{"formula": "amorphous HfO2 with 6.7 OH per nm²", "case": "reaction O-H* + SiMe2(C2H4CF3)(NMe2) → O-SiMe2(C2H4CF3)* + HNMe2 (SiMe2(C2H4CF3)(NMe2) = (dimethylamino)dimethyl(3,3,3-trifluoropropyl)silane), 1.19 nm² cell, gas at 10 Pa", "xc": "transition-state theory on HSE06-D3(BJ)//r²SCAN+rVV10", "remark": "r2SCAN+rVV10 missed its lab check on sticking probabilities; a higher saddle may lie on the way; an upper limit; one patch of a glass that a learned potential made", "base-10 logarithm of the per-site net rate in s⁻¹ at 150 °C, assuming no competing reactions": -0.3, "base-10 logarithm of the per-site net rate in s⁻¹ at 250 °C, assuming no competing reactions": -0.9, "base-10 logarithm of the per-site net rate in s⁻¹ at 350 °C, assuming no competing reactions": -1.4, "base-10 logarithm of the per-site net rate in s⁻¹ at 450 °C, assuming no competing reactions": -1.7}
{"formula": "bare Cu(111)", "case": "reaction C6H9* + H2O → BuCCH + OH* at a full inhibitor layer of 1-hexyne (bound by BuCCH → C6H9* + ½ H2; 6.1 per nm²), 1.48 nm² cell, gas at 10 Pa", "xc": "transition-state theory on r²SCAN+rVV10", "remark": "this method missed its lab check on layers' densities and losses; includes a rearrangement of the surface; other bonds change too", "base-10 logarithm of the per-site net rate in s⁻¹ at 150 °C, assuming no competing reactions": -10.1, "base-10 logarithm of the per-site net rate in s⁻¹ at 250 °C, assuming no competing reactions": -6.9, "base-10 logarithm of the per-site net rate in s⁻¹ at 350 °C, assuming no competing reactions": -4.8, "base-10 logarithm of the per-site net rate in s⁻¹ at 450 °C, assuming no competing reactions": -3.7}
{"formula": "OH-terminated amorphous SiO₂ (4.1 OH nm⁻²)", "case": "reaction O-H* + ZrCp(NMe2)3 → O-Zr(C5H5)(NMe2)2* + HNMe2 (ZrCp(NMe2)3 = (cyclopentadienyl)tris(dimethylamido)zirconium) at a full inhibitor layer of (dimethylamino)trimethylsilane (bound by SiMe3(NMe2) + H* → SiC3H9* + C2H7N; 2.8 per nm²), less one molecule per cell,, cell footprint 1.45 nm², gas pressure set to 10 Pa", "xc": "transition-state theory on HSE06-D3(BJ)//r²SCAN+rVV10", "remark": "not checked against measurements; an unconfirmed saddle; one patch of a glass that a learned potential made; the separated products may be too high; the slab has a lower form; with estimated vibrations", "base-10 logarithm of the per-site net rate in s⁻¹ at 150 °C, assuming no competing reactions": 3.4, "base-10 logarithm of the per-site net rate in s⁻¹ at 250 °C, assuming no competing reactions": 2.2, "base-10 logarithm of the per-site net rate in s⁻¹ at 350 °C, assuming no competing reactions": 1.3}
{"formula": "bare (100) face of TiN", "case": "reaction [C4H10N]* + MoCl5 → Cl* + [C4H10N]MoCl4* at a full inhibitor layer of butylamine (bound by BuNH2 → C4H10N* + ½ H2; 5.6 per nm²), less one molecule per cell,, cell footprint 1.78 nm², gas pressure set to 10 Pa", "xc": "transition-state theory on r²SCAN+rVV10", "remark": "not checked against measurements; from a constrained structure, not a true saddle; in the adsorbed product the ligand only bridges to the surface; no saddle was found; the product can fall back, so it assumes a further step that takes 1 s; the separated products may be too high; with estimated vibrations", "base-10 logarithm of the per-site net rate in s⁻¹ at 250 °C, assuming no competing reactions": -4.4, "base-10 logarithm of the per-site net rate in s⁻¹ at 400 °C, assuming no competing reactions": -3.4, "base-10 logarithm of the per-site net rate in s⁻¹ at 550 °C, assuming no competing reactions": -2.8}
{"formula": "clean tungsten (110) surface", "case": "reaction [C4H9S]* + Si(OH)(OtBu)3 → OH* + [C4H9S]Si(OtBu)3 (Si(OH)(OtBu)3 = tris(tert-butoxy)(hydroxy)silane) at a full inhibitor layer of butanethiol (bound by BuSH → C4H9S* + ½ H2; 6.1 per nm²), less one molecule per cell,, cell footprint 1.48 nm², gas pressure set to 10 Pa", "xc": "transition-state theory on r²SCAN+rVV10", "remark": "not checked against measurements; a surface atom is drawn up, over an unknown barrier; an inhibitor lifts off the surface, over an unknown barrier; from a constrained structure, not a true saddle; the final products' energy is unknown; the reference layer relaxed to a lower form; with estimated vibrations", "base-10 logarithm of the per-site net rate in s⁻¹ at 150 °C, assuming no competing reactions": -106.0, "base-10 logarithm of the per-site net rate in s⁻¹ at 250 °C, assuming no competing reactions": -86.6, "base-10 logarithm of the per-site net rate in s⁻¹ at 350 °C, assuming no competing reactions": -73.4}
{"formula": "clean ruthenium (0001) surface", "case": "reaction Ru(tmm)(CO)3 → C7H5O3Ru* + H* (by C-H scission; Ru(tmm)(CO)3 = tricarbonyl(trimethylenemethane)ruthenium) at a full inhibitor layer of butylsilane (bound by SiH3(nBu) → SiC4H10* + H2; 6.3 per nm²), less one molecule per cell,, cell footprint 1.57 nm², gas pressure set to 10 Pa", "xc": "transition-state theory on r²SCAN+rVV10", "remark": "not checked against measurements; from a constrained structure, not a true saddle; the final products' energy is unknown; the inhibitors move aside, over an unknown barrier; the reference layer relaxed to a lower form; with estimated vibrations", "base-10 logarithm of the per-site net rate in s⁻¹ at 150 °C, assuming no competing reactions": -50.8, "base-10 logarithm of the per-site net rate in s⁻¹ at 250 °C, assuming no competing reactions": -41.3, "base-10 logarithm of the per-site net rate in s⁻¹ at 350 °C, assuming no competing reactions": -34.9}
{"formula": "clean molybdenum (110) surface", "case": "reaction AlCl3 → AlCl* + Cl* + Cl* at a full inhibitor layer of butanethiol (bound by BuSH → C4H9S* + ½ H2; 5.9 per nm²), cell footprint 1.54 nm², gas pressure set to 10 Pa", "xc": "transition-state theory on rev-vdW-DF2//r²SCAN+rVV10", "remark": "not checked against measurements; from a constrained structure, not a true saddle; the inhibitors move aside, over an unknown barrier; the product can fall back, so it assumes a further step that takes 1 s; the top may be a constrained point on the way into the layer; with estimated vibrations", "base-10 logarithm of the per-site net rate in s⁻¹ at 150 °C, assuming no competing reactions": -23.3, "base-10 logarithm of the per-site net rate in s⁻¹ at 250 °C, assuming no competing reactions": -18.7, "base-10 logarithm of the per-site net rate in s⁻¹ at 350 °C, assuming no competing reactions": -16.2}